Calculated properties

According to PBEsol on r²SCAN+rVV10 geometries, a slab model of the orthorhombic Pca21 Hf0.5Zr0.5O2 (011) surface (free-standing, 8 cation layers) (polar axis: c, ordering: alternate Hf and Zr planes, adsorbate loading per face: 1 H2O per 37 Å²) (remark: the same calculation in r2SCAN+rVV10 missed its lab check; includes the effect of the field from its faces' net charge; the bare film is only metastable; it may have no barrier to the lower form; only metastable) has an integral adsorption energy per H2O, starting from the uncovered film (negative for exothermic uptake) of -1.807 eV.